DFT results

Compound	Space group	System	Functional	Remark	Griffith work of fracture after relaxation (both fracture surfaces together) [J m-2]
cubic molybdenum	Im-3m, no. 229	cleavage along a (100) plane doped with La at Mo sites, Γ_La = 2.52 nm⁻² (1 per 4 primitive 2D cells), cell charge q = 0, cleaved between atomic planes spaced by 1.58 Å	RPBE on rescaled r2SCAN geometries	not checked against measurements; may be of another magnetic state	3.98
cubic iridium	Fm-3m, no. 225	cleavage along a (111) plane doped with Li at Ir sites, Γ_Li = 3.91 nm⁻² (1 per 4 primitive 2D cells), cell charge q = 0, cleaved between atomic planes spaced by 2.22 Å	RPBE on rescaled r2SCAN geometries	not checked against measurements	4.16